Simulation summary

Cu-Al compound Cu3Al (Pmmm); r2SCAN; interband ε_2 at 0.5 eV 40; interband ε_2 at 0.75 eV 21; interband ε_2 at 1 eV 17; interband ε_2 at 1.25 eV 14; interband ε_2 at 1.5 eV 10; interband ε_2 at 2 eV 4.8
lead neptunium sulfide Pb2Np3S8 (C2/m); r²SCAN+rVV10; largest magnetic moment from the spin density integrated over an atomic sphere 2.92 Bohr magnetons
TcTlH2Cl8 (C2/m); r²SCAN+rVV10; largest magnetic moment from the spin density integrated over an atomic sphere 1.78 Bohr magnetons
La4CuGa3 (P4/mmm); r2SCAN; Bader partial charge averaged over La sites 1.19 e; Bader partial charge averaged over Cu sites -1.12 e; Bader partial charge averaged over Ga sites -1.22 e
Ti-Ag-In compound Ti4AgIn3 (I4/mmm); r2SCAN; logarithmic derivative of the magnetic moment with respect to volume 0.88; hydrostatic bulk modulus 102 GPa
Ba2Ag4GeBi3 (P-4m2); r²SCAN+rVV10; nearest-neighbour Ag–Bi distance 2.81 angstrom; nearest-neighbour Ag–Ge distance 2.81 angstrom; nearest-neighbour Ba–Bi distance 3.67 angstrom
beta-copper tetraborate; r2SCAN; Cu 3d PDOS per atom integrated over occupied states 9.2; DOS-weighted average of E − E_VBM over occupied Cu 3d states -1.74 eV; B 2p PDOS per atom integrated over occupied states 1.1; DOS-weighted average of E − E_VBM over occupied B 2p states -6.57 eV; O 2p PDOS per atom integrated over occupied states 4.9; DOS-weighted average of E − E_VBM over occupied O 2p states -4.31 eV
CaYCo4P4 (P4/mmm); r2SCAN; ε_1 at 633 nm 3.7; imaginary part of the dielectric function at 633 nm 15